First-principles data

At the HISS level, a near-interface Si vacancy with added H at Si2N2O on Si(001) (3.5 Å on the silicon side of interface no. 1) (remark: one site in one model; a broken-symmetry spin state; the same calculation in HSE06 missed its lab check) shows a thermodynamic charge-state transition energy (+1/0) from the top of the silicon valence band of 0.08 eV and a thermodynamic charge-state transition energy (0/-1) from the top of the silicon valence band of 1.08 eV.
According to r2SCAN on HSE06 geometries, a defect pair of a silicon substitutional on lanthanum and a germanium substitutional on lanthanum in A-La2O3 (charge -1, spin 1/2, about C1 symmetry, nucleus: Ge with 2 O at 1.91 to 1.95 Å, part of the defect and with the most spin) (remark: this charge is never the stable one) has a CQ(⁷³Ge) of -49.3 MHz and a net unpaired spin inside the atomic Voronoi polyhedron of 0.503 electrons.
According to DFT-HSE06, Ti on Hf's site next to interstitial H in HfO2 (Pca21) (charge +2, spin 1/2, about C1 symmetry, nucleus: O with 1 Ti at 2.07 Å, 2 Hf at 2.16 to 2.31 Å and 1 O at 2.23 Å, with the most spin) (remark: the electron may be partly the host's own) has a ¹⁷O HFC principal value Aii (lowest in magnitude) of 21.4 MHz, an intermediate-magnitude principal value of the ¹⁷O hyperfine tensor of 23.2 MHz, a largest-magnitude principal value of the ¹⁷O hyperfine tensor of -229 MHz and a core-polarisation term of the isotropic ¹⁷O HFCC of 72.9 MHz.
At the harmonic transition-state theory on rev-vdW-DF2 level, the reaction Rh(CH2CHCH2)(CO)* → Rh(CO)* + CH2CHCH2* on the Al/Rh termination of RhAl(110) precovered by AlCl at 4.9 per nm² (lateral cell area: 1.01 nm²) (remark: this method missed its lab check on clean surfaces' barriers) shows a common logarithm of the rate constant of the back reaction in s⁻¹ per site, at 300 °C and unit coverages of 4.4.
According to B3LYP-D4/C-PCM, the first intermediate in the aqueous cleavage of the Si-O bond of Si(OH)F2-OSiH3 (a cluster model of SiO2) by water (4 further explicit waters, in pure water, associative path; at this point: adduct) has a Si(central)–O(leaving) bond length of 1.645 angstrom.
According to r2SCAN+rVV10, the reaction Ga(CH3)3(g) → Ga(CH3)2* + CH3* (dissociative adsorption) at two neighbouring atoms of a step's edge (bare Si and bare Si) on otherwise H-terminated Si(001)-(2×1) with nonrebonded SB steps (lateral cell area of 4.73 nm²) (remark: its electronic state is in doubt) has a zero-point energy correction to the adsorption energy before reaction of 0.01 eV.
According to DFT-PBEsol, HfO2:(La,H) in the polar Pca2₁ phase, 6.25% cation-site La and 3.12% anion-site H (zero stress, single Hf30La2O62H2 SQS, homogeneous polarization switching via the tetragonal phase) (remark: not checked against measurements; the tetragonal structure is distorted) has a polarization reversal barrier of 78.4 meV per formula unit, a reaction energy of polarization switching, E_final − E_initial, without dopant rearrangement of 36.9 meV per formula unit and a half the switched polarization along c of 48.8 μC cm⁻².
According to DFT-r2SCAN, an In atom (bonded to 6 O; to 5 O without the defect; 2.70 Å from the defect) at interstitial H (charge -1; as a hydroxyl; nearest metals Zn at 2.4 Å, Zn at 2.5 Å, In at 2.7 Å, In at 3.0 Å and Zn at 3.1 Å) in amorphous oxide with a metal composition of In:Ga:Zn = 5:1:3 (remark: such values missed their lab check, which had only other elements; a learned potential made the glass; it may ionize in a larger cell; metals trap two of the electrons, and in HSE06 such forms are almost never as stable as charge +1) has a ¹¹⁵In NQCC (C_Q) of -110 MHz and a η (EFG) of 0.72.
According to DFT-r2SCAN, a Ga atom (bonded to 4 O; to 5 O without the defect; 1.86 Å from the defect) at an O vacancy (charge 0; the missing O was bonded to 1 In and 2 Ga; nearest metals Ga at 1.6 Å, In at 1.7 Å, Ga at 1.9 Å, Ga at 3.0 Å and Ga at 3.4 Å) in amorphous In-Ga oxide (In:Ga = 1:2) (remark: not checked against measurements; a learned potential made the glass; with the core hole its sign may differ) has an initial-state Ga 1s core-level shift (CLS) from the mean Ga binding energy in the defect-free film of 0.30 eV and a ΔEB(Ga 1s, initial state) with respect to the same site in the defect-free cell of 0.65 eV.
According to rev-vdW-DF2, the band of the O-H stretch of weakly hydrogen-bonded OH bonded to Si (the lower in wavenumber of 2 such; one mode per cell) at the reacting site before the step O-SiMe3* + MoO2Cl2 → O-MoO2Cl* + SiMe3Cl (earlier: SiMe3(NMe2) binds at O-H and loses NMe2 as HNMe2) on alpha-cristobalite SiO2 (101) surface carrying 4.9 × 10¹⁴ single silanols/cm² (A_cell = 1.6 nm²) (remark: not checked against measurements) has an infrared intensity per cell for polarization perpendicular to the surface of 13 km/mol.
According to r2SCAN+rVV10, one In atom on free-standing pristine monolayer 1H-WSe2, at 2% biaxial tension (where it lands) (remark: the spin state depends on the k-mesh) has a μ_In (Hirshfeld) of 0.00 μ_B and a total spin magnetic moment of 1 μ_B.
At the rev-vdW-DF2 level, an ordered monolayer of the sulfonic acid C6H6O3S (R-SO3H → RSO3* + H*, R = phenyl, H* on a surface anion) on bare TiO2(110) in the rutile structure (coverage 5.23 molecules nm⁻², 2 per surface cell) (remark: this kind of calculation missed its lab check; sensitive to the slab's thickness; such tilts were far too large; not every molecule is bonded to the surface; protons moved, so the layer isn't quite the equation's product) shows an average tail tilt angle from the surface normal of 53 °.
According to DD-PBE0, interstitial F in amorphous InGaZnO4 (at a site where it rests at charge -1 as a fluoride ion, with F bonded to In at 2.10 Å, Zn at 2.24 Å, In at 2.32 Å, Fermi level at the conduction band minimum, against ½F2) (remark: a learned potential made the glass; not checked against measurements; one site in one model; includes a lasting rearrangement of the glass) has a formation energy in charge state -1 of -3.87 eV.
According to DFT-HSE06, Sc on Zr's site in HfZrO4 (P21) (an ordered alloy, with the pure elements as reservoirs) (remark: a hybrid suits this metal reservoir poorly; not checked against measurements) has an energy of defect formation with the Fermi level at the gap centre of 0.64 eV, a q minimizing the formation energy E_f(q) at EF = Eg/2 above the VBM of -1 e, a formation energy (charge +1, Fermi level at VBM) of 1.43 eV and a formation energy (charge -1, Fermi level at VBM) of 3.51 eV.
At the HSE06 on r2SCAN geometries level, a Zn atom (bonded to 4 O; to 5 O without the defect; 2.61 Å from the defect) at an O vacancy (charge +2; the missing O was bonded to 2 Ga and 2 Zn; nearest metals Ga at 1.8 Å, Ga at 2.0 Å, Zn at 2.1 Å, Zn at 2.6 Å and Zn at 3.4 Å) in amorphous Ga-Zn oxide (Ga:Zn = 1:1) (remark: such values missed their lab check; a learned potential made the glass) shows a ⁶⁷Zn NMR quadrupolar coupling parameter C_Q of 22.4 MHz.
At the r2SCAN on HSE06 geometries level, a defect pair of a chlorine substitutional on oxygen and an aluminum substitutional on zirconium in m-ZrO2 (charge +1, spin 1/2, on the O site with 3 Zr at a mean 2.09 Å, about C1 symmetry, nucleus: O with 4 Zr at 2.14 to 2.41 Å, 2.51 Å from the atom with the most spin) (remark: this charge is never the stable one) shows an eQV_zz/h at the ¹⁷O nucleus of -1.00 MHz and a net unpaired spin inside the atomic Voronoi polyhedron of 0.032 electrons.
According to transition-state theory on rev-vdW-DF2//r2SCAN+rVV10, the reaction SiH3(NiPr2) → SiH3* + NiPr2* (dissociative adsorption) on bare InAs film surface, (110) orientation (lateral cell area of 1.57 nm²) (remark: r2SCAN+rVV10 missed its lab check on barriers; a lower path may exist) has a log₁₀ of the first-order rate constant for reaction from the adsorbed state, in s⁻¹, at 100 °C of -5.8, a log₁₀ of the first-order rate constant for reaction from the adsorbed state, in s⁻¹, at 200 °C of -2.0, a log₁₀ of the first-order rate constant for reaction from the adsorbed state, in s⁻¹, at 300 °C of 0.5 and a log₁₀ of the first-order rate constant for reaction from the adsorbed state, in s⁻¹, at 400 °C of 2.3.
At the PBEsol ΔSCF on r2SCAN+rVV10 geometries level, a C atom (bonded to H and 2 C; one of 5 alike) of intact adsorbed aniline on hydroxylated α-Al2O3(0001), with 5.1 terminal OH and 5.1 bridging OH per nm² (coverage 0.73 per nm²) (remark: not checked against measurements; at best metastable, as a reacted form is lower; a bond of the surface opens) shows a core-electron binding-energy shift of C 1s relative to C bonded to H and 2 C in aniline vapour, averaged over 5 such atoms of 1.21 eV.
At the PW6B95-D3(BJ)//ωB97X-D3(BJ) level, the gas-phase ligand exchange MoO2I2 + Al(N(CH3)2)3 → MoO2(N(CH3)2)I + Al(N(CH3)2)2I (remark: not checked against measurements) shows a molar reaction enthalpy ΔrH at T = 298 K of -56.9 kJ/mol.
At the DFT-r2SCAN level, an In atom (bonded to 6 O at 2.11 to 2.35 Å) in amorphous oxide with a metal composition of In:Ga:Zn = 3:2:1 (defect-free, melt-quenched sample 6) (remark: such values missed their lab check, which had only other elements; a learned potential made the glass) shows a ¹¹⁵In NQCC (C_Q) of -200 MHz and a η (EFG) of 0.68.
At the PBEsol ΔSCF on r2SCAN+rVV10 geometries level, a surface N atom (bonded to 3 Si, and to Hf of the adsorbate; level with the adsorbate-free surface's top heavy atom; one of 2 alike) beside intact adsorbed HfCl4 on bare β-Si3N4(10-10) (coverage 0.76 per nm²) (remark: its lab check passed, but had no case like this; partly dissociated, with a bond stretched by over 18%; at best metastable, as a reacted form is lower) shows an EB(N 1s) (adsorbate-free surface E_vac = 0, calibrated to one experimental line) of 404.58 eV and a N 1s relative binding energy (substrate line set to zero) of 0.92 eV.
According to HSE06 on r2SCAN geometries, an In atom (with a share of the trapped electrons; neighbours O at 2.13, 2.18, 2.18 and 2.31 Å; nearest metal In at 2.78 Å; 2.52 Å from the defect) at interstitial H (charge -1; as a hydroxyl; nearest metals In at 2.5 Å, In at 2.5 Å, In at 2.7 Å, Zn at 2.8 Å and In at 2.9 Å) in amorphous In-Zn oxide (In:Zn = 1:1) (remark: such values missed their lab check, which had only other elements; a learned potential made the glass; it may ionize in a larger cell; metals trap two of the electrons, and in HSE06 such forms are almost never as stable as charge +1) has a ¹¹⁵In NQCC (C_Q) of -256 MHz and a η (EFG) of 0.77.
According to rev-vdW-DF2, the reaction H2* → 2 H* on Al/Sc-terminated Al3Sc(111) precovered with 8.6 Cl per nm² (lateral cell area: 1.16 nm²) (remark: this method missed its lab check on clean surfaces' barriers; it binds differently on the clean surface) has a coverage-induced shift of the transition-state energy from its clean-surface value, both relative to the gas phase of 0.31 eV.
According to DFT-HSE06, a defect pair of an arsenic monovacancy and a silicon substitutional on arsenic in zinc-blende GaAs (F-43m) (charge -1, spin 1/2, about C1 symmetry, nucleus: As with 4 Ga at 2.45 to 2.49 Å, 2.49 Å from the atom with the most spin) (remark: this charge is never the stable one; the isotropic part lacks core polarization; in a test radical the isotropic part was over 25% off the all-electron value) has a ⁷⁵As principal hyperfine coupling constant of smallest magnitude of 108 MHz, an arsenic-75 hyperfine tensor eigenvalue with the middle absolute value of 113 MHz and a largest-magnitude principal value of the ⁷⁵As hyperfine tensor of 161 MHz.
At the DFT-HSE06 level, H interstitial near the interface of SiO2 and Si0.5Ge0.5(001) strained to Si (0.6 Å inside a-SiO2 from interface 1, Si coordination number 2 (q = +1) and 1 (q = -1)) (remark: one site in one model; shallow levels aren't counted; its rebonding leaves an atom further out short of a bond) shows an equilibrium trap charge state with the Fermi level at Ev of Si0.5Ge0.5 of 1 e and a stable defect charge state at EF = EC of Si0.5Ge0.5 of -1 e.
At the HSE06 on r2SCAN geometries level, an In atom (bonded to 7 O at 2.07 to 2.50 Å) in amorphous In-Ga-Zn oxide (In:Ga:Zn = 1:4:1) (defect-free, quenched sample 5) (remark: such values missed their lab check, which had only other elements; a learned potential made the glass) shows a ¹¹⁵In NQCC (C_Q) of 192 MHz.
According to HISS + one-dimensional multiphonon theory with HSE06 coupling, a silver substitutional on titanium in antiferrodistortive SrTiO3 (spin-polarized, total moment 0 μB at charge state +1 and 1 μB at charge state 0) (remark: the same atoms are lower as another defect; one charge is never the lowest (negative U); the carrier changes its orbital on the way; depends on the cell's size; may include a distortion of the host itself; from an extrapolated curve; other routes probably dominate; such values missed their lab check badly, and real capture can be far faster) has a direct NMP electron capture cross section, 300 K, charge state +1 of 5.2e-21 cm².
According to PBEsol on r2SCAN geometries, a cadmium substitutional on carbon in tungsten carbide (W2C) (P-31m) (lowest of the nonequivalent sites, elemental-reference or zero-vacancy-energy bounds for the rich limits, equilibrium with other compounds disregarded) (remark: not checked against measurements) has a defect formation energy of dissolved Cd, W-rich chemical potentials, bulk Cd reference of 7.01 eV and a defect formation energy of dissolved Cd, C-rich chemical potentials, bulk Cd reference of 7.22 eV.
According to PW6B95-D3(BJ)//ωB97X-D3(BJ), the exit-channel complex of the gas-phase WH(O)2Cl + AlH3 → WH2(O)2 + AlH2Cl ligand exchange (calculated as a singlet) (remark: not checked against measurements) has an enthalpy minus the summed enthalpies of the isolated reactants, all at 298 K of -162.4 kJ/mol.
At the LAK on r2SCAN geometries level, an In atom (bonded to 4 O and 1 H; to 6 O without the defect; 1.92 Å from the defect) at an O vacancy holding one H (charge -1; as H on metal; the missing O was bonded to 3 In and 1 Ga; nearest metals Ga at 1.8 Å, In at 2.2 Å, In at 2.4 Å, In at 2.5 Å and Ga at 3.4 Å) in amorphous oxide with a metal composition of In:Ga:Zn = 2:1:2 (remark: such values missed their lab check, which had only other elements; a learned potential made the glass; it may ionize in a larger cell; metals trap two of the electrons, and in HSE06 such forms are almost never as stable as charge +1) shows a ¹¹⁵In NQCC (C_Q) of 236 MHz.
According to harmonic transition-state theory on r2SCAN+rVV10//rev-vdW-DF2, the bond-breaking step MoOCl4* → MoCl4* + O* on aluminum-precovered molybdenum (321), 5.4 Al nm⁻² (lateral cell area: 1.11 nm²) (remark: the same calculation in rev-vdW-DF2 missed its lab check on clean surfaces' barriers; an adsorbed state may be short-lived; it may split as it lands; may be too fast, as any rise to the separated fragments isn't counted) has a log10 of the rate constant of the forward reaction in s⁻¹ at 200 °C of 7.3, a log10 of the rate constant of the forward reaction in s⁻¹ at 300 °C of 8.2 and a log10 of the rate constant of the forward reaction in s⁻¹ at 400 °C of 8.8.
At the RPBE level, Au self-diffusion along the Σ5 (001) twist grain boundary in fcc Au (remark: the same calculation in r2SCAN missed its lab check) shows a v_Au migration energy, [310] direction of 0.08 eV and a v_Au migration energy, [-130] direction of 0.06 eV.